Calculated properties

Compound  Symmetry  System  Functional  Magnetization M [μB per atom]  measured
ZrMo2IrSi4  Pm, no. 6  -  LDA  0.0  -
Na2CoHfO4  C2/m  -  GGA-PBE  0.4  -
Ca7CoPb2O12  C2  -  r²SCAN  0.1  -
Heusler MnPd2Ge  -  ε_biax = +3% in the (001) plane, all other strains zero  GGA-PBEsol  1.0  unstrained MnPd2Ge (Fm-3m): saturation moment per atom = 0.8 μB
YCrAsS  P4/nmm, no. 129  at the lattice parameters of LaCrAsS  HSE03  0.0  -
Gd5Re2B2C5  Cmmm, no. 65  -  PBE+U  2.5  -
Li4MgCr3O8  R-3m, no. 166  -  r²SCAN  0.5  -
AgCuMn2As2  Pm, no. 6  uniaxial [100] strain of +0.75%  GGA-PBE  0.0  -
MnCuCd2  P4/mmm, no. 123  ε_biax = +2.4% in the (001) plane, all other strains zero  GGA-PBEsol  1.0  -
cobalt blue (CoAl2O4)  -  (001) biaxial strain, ε = +1.2%  HSE  0.0  -
MoCr3O8  Cmmm, no. 65  under 3 GPa  GGA-PBE  0.7  -
CoPtAl2  P4/mmm, no. 123  ε_biax = +2% in the (001) plane, all other strains zero  RPBE  0.2  -